Within rev-vdW-DF2, cyclo[CCCH₂CH₂CHCHCHCH₂](ads) on Rh(211) (remark: this method missed its lab check) is found to have a formation energy (against CH4(g) and H2(g)) of 6.03 eV.

interstitial H near the interface of SiO2 on the polar faces of 4H-SiC (1.5 Å into the amorphous SiO2 from interface 2, the C face, (000-1), of 4H-SiC against SiO2, bonded to 2 O at charge +1, bonded to 1 O at charge -1, Fermi level at the VBM of 4H-SiC, against H2 molecules) was studied in r2SCAN meta-GGA (remark: one site in one model; the H stays a proton, with its electrons on the stack's own atoms; not checked against measurements), where its formation energy (charge 0) equals 1.02 eV.